Computed values

Crystal & Case & Theory & Remark & per-cell infrared absorption intensity for light polarized normal to the surface [km/mol] \\
\hline
α-cristobalite SiO$_2$(101) slab bearing 4.9 single silanols (≡Si-OH) per square nanometer of surface & band of the antisymmetric C-H stretch of CH3 bonded to C (2 modes per cell) at the reacting site after the step O-MoCl4* + AlEt3 → O-MoEtCl3* + AlEt2Cl (earlier: MoCl5 binds at O-H and loses Cl as HCl), 1.6 nm² supercell & r2SCAN+rVV10 & not checked against measurements; the product may have lower forms & 2.1 \\
clean Si(001)-2×1 & band of the bend of GeH bonded to Ge and two Si (2 modes per cell) at the reacting site after the step SiH2Cl2(g) → SiHCl2* + H* (at the two atoms of one dimer (bare Ge and bare Ge)), 2.4 nm² cell & r2SCAN+rVV10 & not checked against measurements; the product may have lower forms & 0.2 \\
NH$_2$/NH-terminated β-Si$_3$N$_4$(0001) (6.0 NH$_2$ nm⁻², 6.0 NH nm⁻²) & band of the Si-N stretch of NH2 bonded to Si (one mode per cell) at the reacting site after the step N-H* + SiH3(NiPr2) → N-SiH3* + HNiPr2, 1.5 nm² supercell & r2SCAN+rVV10 & not checked against measurements; the product may have lower forms & 23 \\